WC predicts that the (110) surface of Ti [Fm-3m] (14.3 Å film) has a density of states within about 0.2 eV of the Fermi energy of 1.614 states/eV per atom.
PBE gives δ′-NNb [#194] a density of states within about 0.2 eV of the Fermi energy of 0.199 states/eV per atom and an average Fermi velocity of 4.698 10⁵ m/s.
LDA predicts that ReSSe [#164] has a density of states within about 0.2 eV of the Fermi energy of 0.629 states/eV per atom.
r2SCAN predicts that the (110) facet of Ge2HfSi2Ti [#22] (6.5-Å-thick slab) has a density of states within about 0.2 eV of the Fermi energy of 0.409 states/eV per atom.
r2SCAN gives the (110) facet of L10 FeNi (5.2-Å-thick slab) a density of states within about 0.2 eV of the Fermi energy of 0.802 states/eV per atom, a DOS spin polarization near E_F of -69.93 % and a maximum site-projected spin moment of 3.187 μ_B.
PBE gives a (10-10)-cut slab of OTi2 (~10 Å thick, outermost Ti replaced by Ag) a density of states within about 0.2 eV of the Fermi energy of 0.771 states/eV per atom.
PBEsol predicts that the (010) surface of NiAl3 [Pnma] (11.1 Å film) has a density of states within about 0.2 eV of the Fermi energy of 0.361 states/eV per atom.
LDA gives the (100) facet of CoMnSi [#62] (8.4-Å-thick slab) a density of states within about 0.2 eV of the Fermi energy of 0.933 states/eV per atom, a DOS spin polarization near E_F of -30.08 % and a maximum site-projected spin moment of 3.216 μ_B.
r2SCAN predicts that the (001) facet of PdSi [#198] (4.8-Å-thick slab) has a density of states within about 0.2 eV of the Fermi energy of 0.251 states/eV per atom.
RPBE gives the (100) facet of GeNi2Si [#4] (13.6-Å-thick slab) a density of states within about 0.2 eV of the Fermi energy of 0.377 states/eV per atom.
r2SCAN predicts that the (100) facet of Al4Ba [#139] (9.0-Å-thick slab) has a density of states within about 0.2 eV of the Fermi energy of 0.433 states/eV per atom.
LDA predicts that the (100) facet of HfO4W [#31] (9.1-Å-thick slab) has a density of states within about 0.2 eV of the Fermi energy of 0.238 states/eV per atom.